First-principles data

| Formula | Case | Theory | Mean Born effective charge on Zr atoms [e] | Mean Born effective charge on O atoms [e] |
|---|---|---|---|---|
| P21/c ZrO2 | film constrained in plane to the (001) net of the polar phase, biaxially strained by -2%, in its own energetically favored orientation | r2SCAN+rVV10 | 5.32 | -2.66 |